Al7BN8 (space group Cm), substitutional vanadium impurity at the aluminum site, chemically ordered alloy, 4b site, 4 N neighbors, mean bond length 1.90 Å; HSE06 (remark: the carriers may be the host's own; a charge may not be stable; this method missed its lab check); lowest stable defect charge state: -2 e
Al3Sc (space group Pm-3m), off-center substitutional Co at the Sc site; r²SCAN (remark: it's magnetic in only some functionals); defect relaxation volume (216-site supercell): -7.6 Å³; minimum interatomic distance between the defect atom and Al: 2.41 Å; distance of the Co defect atom from the centre of its site: 0.73 Å; Q_Bader(Co), defect atom: -2.36 e; on-site magnetic moment of the Co point defect, component along the net moment of the supercell: 0.48 Bohr magnetons
neutral O atom interacting with a neutral Ca atom in vacuum, spin treatment: unrestricted, state: lowest found; scalar-relativistic r2SCAN; ⟨S**2⟩ at r = 0.1 Å: 2.00; ⟨S**2⟩ at r = 0.125 Å: 1.00; ⟨S**2⟩ at r = 0.15 Å: 1.00; ⟨S**2⟩ at r = 0.2 Å: 1.00; ⟨S**2⟩ at r = 0.25 Å: 1.00; ⟨S**2⟩ at r = 0.3 Å: 1.00
tetragonal (P42/nmc) ZrO2 with Si on 6.25% of the cation sites and Ti on 6.25% of the cation sites, stress-free, one quasi-random Zr28Si2Ti2O64 cell; HSE06 (remark: not checked against measurements; the tetragonal cell is distorted, and is tetragonal only on average); theoretical band-gap energy (counting any defect levels): 4.79 eV
the gas-phase dissociative electron attachment e⁻ + ZnMe2(PMe3) → ZnMe(PMe3)⁻ (as loosely held pieces) + CH3; B2GP-PLYP-D3(BJ)//ωB97X-D3(BJ) (remark: not checked against measurements); reaction threshold energy from thermochemistry at 0 K: 2.40 eV
wurtzite-type GaN with yttrium substituted on 4.17% of the cation sites, zero stress, one Ga46Y2N48 special quasirandom structure (SQS), single-domain; r²SCAN (remark: not checked against measurements); stiffness tensor element c11: 339 GPa; stiffness tensor element c12: 131 GPa; stiffness tensor element c13: 101 GPa; stiffness tensor element c33: 364 GPa; stiffness tensor element c44: 91 GPa
PtAl2 (space group Fm-3m), slip by 1/2[1-10] on the (110) plane, d = 2.09 Å between the atomic planes on either side of the cut; r²SCAN (remark: not checked against measurements); γus (normal relaxation only): 1435 mJ/m²; u_max/u_slip on the γ-line, with relaxation only perpendicular to the slip plane: 0.5; maximum restoring stress, relaxation along the plane normal only: 10.63 GPa
clean ruthenium (0001) surface, reaction C3H7O* → C3H6O + H* at a full inhibitor layer of isopropanol (bound by iPrOH → C3H7O* + ½ H2; 3.8 per nm²), cell footprint 1.57 nm²; transition-state theory on r2SCAN+rVV10 (remark: this method missed its lab check on layers' densities and losses; a higher saddle may lie on the way); forward activation energy from the Arrhenius equation at 250 °C: 0.77 eV; log₁₀(Af/s⁻¹) at 250 °C: 13.3; log10 of the forward reaction rate constant in s⁻¹, T = 250 °C: 5.9; base-10 logarithm of the reverse rate coefficient in s⁻¹ at 250 °C: 5.6
gaseous Ta(NH2)4, name: tetraamidotantalum; binary-encounter-Bethe (BEB) theory on Hartree-Fock orbitals with an ωB97M-V threshold (remark: not checked against measurements; Hartree-Fock's electronic state may differ from DFT's); peak total electron-impact ionisation cross-section: 15.8 Å²; electron energy at the ionization cross section maximum: 75 eV
t-ZrO2 (001) slab in vacuum (P42/nmc, 6 cation layers), indexing cell 3.6 × 3.6 × 5.2 Å, biaxial strain: -3%, adsorbates: none; one-shot HSE06 on r2SCAN+rVV10 orbitals and geometries (remark: this method missed its lab check; the k-mesh can miss a band edge); ionisation energy I from bulk Ev (mean of top and bottom faces): 8.84 eV
the gas-phase dissociation Mo(PMe3) → Mo + PMe3; CCSD(T)//ωB97X-D3(BJ) (remark: not checked against measurements; a ground state's spin is unsure); 0 K bond dissociation energy: 0.43 eV
Pt (space group Fm-3m), 1/2⟨110⟩ 60° dislocation, Burgers vector 1/2⟨110⟩, line along ⟨110⟩, glide plane (111), dipole array with cores 22 Å apart; PBEsol (remark: not checked against measurements); dislocation energy per unit length, including core and elastic contributions: 0.844 eV/Å; prelogarithmic energy factor: 0.404 eV/Å; excess volume per unit length, ΔV/L: 2.7 Å³/Å